DFT results

TaMoN [P4/nmm] (at 6 GPa) was studied in PBEsol+DMFT, where its largest lasting moment of a d shell in the paramagnet equals 0.091 μB, its largest instantaneous moment of a d shell equals 1.706 μB and its mass enhancement of the quasiparticles equals 1.051.
Within rSCAN, InSbF6 [R-3] (remark: doubtful: it includes the strain energy of another functional's geometry) is found to have an energy of formation of -2.44 eV/atom.
MgCu2GeSe4 [I-42m] was studied in N12, where its volume equals 22.4 Å³/atom.
Ti2Ir2Zn [P4/mbm] was studied in MACE-MPA-0 (machine-learned potential), where its elastic constant C44 equals 56.75 GPa and its Poisson's ratio (Hill average) equals 0.396.
GeBi2Sb2Te7 [P-3m1] was studied in DFT (LDA), where its bulk modulus equals 43 GPa.
LiLaNiSi [F-43m] was studied in PBEsol+DMFT, where its largest lasting moment of a d shell in the paramagnet equals 0.017 μB and its largest instantaneous moment of a d shell equals 1.012 μB.
Within hybrid DFT (HSE06), Ba3CaS4 [P4/mmm] (lattice fixed to that of Ba3CaSe4) is found to have a computed band gap of 3.24 eV.
HgGe2SnS4 [Cmmm] was studied in PET-OMat-S (machine-learned potential), where its energy of formation equals -0.17 eV/atom.
Within rSCAN, La3AgN3 [P4/mmm] (remark: doubtful: it includes the strain energy of another functional's geometry) is found to have an energy of formation of -1.26 eV/atom.
Within DFT-PBEsol, Zn4Hg3Se3Te4 [R3m] is found to have a volume of 28.3 Å³/atom.
ZrPtSe2Te2 [Cm] was studied in mBEEF, where its density of states within about 0.2 eV of the Fermi level equals 0.138 states/eV per atom.
N [R-3c] (at 1 GPa) was studied in HSE06+D3 (remark: doubtful: the pseudopotential, basis or grid may have caused an error), where its volume equals 18.0 Å³/atom.
AgNaIn2Te4 [Amm2] was studied in B3PW91 (remark: doubtful: it includes the strain energy of another functional's geometry), where its energy relative to the I-42m order equals 7.815 meV/atom.
Within PBEsol+DMFT, Cu2SiSe4 [I-42m] (+0.8% (110) biaxial strain) is found to have a largest lasting moment of a d shell in the paramagnet of 0.025 μB, a largest instantaneous moment of a d shell of 0.434 μB and a mass enhancement of the quasiparticles of 1.010.
Rb4Al5In [Imm2] (+2% (001) biaxial strain) was studied in DFT-PBEsol, where its volume equals 33.6 Å³/atom.
Hf2FeAl [P4/mmm] was studied in PET-OMat-S (machine-learned potential), where its lowest optical phonon at the zone centre (negative if imaginary) equals 88.87 cm⁻¹.
Within PET-MAD-S 1.6 (machine-learned potential), MgHg3Se4 [C2/m] is found to have a volume of 24.8 Å³/atom.
Within optB86b-vdW, PdIn [Pm-3m] (+1.2% (110) biaxial strain) is found to have a volume of 17.7 Å³/atom.
Within SevenNet-0 (machine-learned potential), Sn2GeTe3 [C2/c] is found to have an energy of formation of -0.25 eV/atom.
Ta2W3Mo2 [R-3m] was studied in hybrid DFT (HSE06), where its volume equals 16.2 Å³/atom.
GdPd2P2 [I4/mmm] (lattice fixed to that of GdNi2P2) was studied in DFT (r2SCAN), where its density of states within about 0.2 eV of the Fermi level equals 0.236 states/eV per atom, its spin polarisation near the Fermi level equals 0.22 % and its largest spin moment on one atom equals 6.763 μB.
ilmenite-type ZnTiO3 [R-3] (R-3 chemical order, 25% hetero-pairs) was studied in MACE-MPA-0 (machine-learned potential), where its volume equals 10.7 Å³/atom.
Within DFT-PBEsol, SrCuCrS3 [P21/m] (magnetic ordering: 90° spiral) is found to have a net moment of 0.00 μB/atom.
SrCuOF [P4/nmm] was studied in SevenNet-0 (machine-learned potential), where its volume equals 14.1 Å³/atom.
NpH3 [P-3m1] was studied in DFT (LDA) (remark: doubtful: the result may have an error that comes from the set-up or the analysis), where its largest spin moment on one atom equals 2.684 μB.
Within rVV10, C20H14F4O4 [P-1] (at 2 GPa) (remark: without LO-TO splitting) is found to have a top optical phonon of 3194 cm-1.
TiCo3B2 [P6/mmm] was studied in hybrid DFT (HSE06), where its density of states within about 0.2 eV of the Fermi level equals 0.177 states/eV per atom, its spin polarisation near the Fermi level equals 43.26 % and its largest spin moment on one atom equals 0.475 μB.
Within AM05, Hf2OsAl3 [P63/mmc] is found to have a density of states within about 0.4 eV of the Fermi level of 0.643 states/eV per atom.
Within DFT (LDA), Nb3CrAl2Si2 [P3m1] is found to have a density of states within about 0.2 eV of the Fermi level of 0.641 states/eV per atom.
NaLi2AcBi2 [P-3m1] (on the lattice of NaLi2AcSb2) was studied in B1WC, where its computed band gap equals 0.79 eV.
Within hybrid DFT (HSE06), ScO2 [C2/m] is found to have a volume of 10.5 Å³/atom.
Within SevenNet-l3i5 (machine-learned potential), NaLi2Ba3SbBi2 [Imm2] is found to have a volume of 35.0 Å³/atom.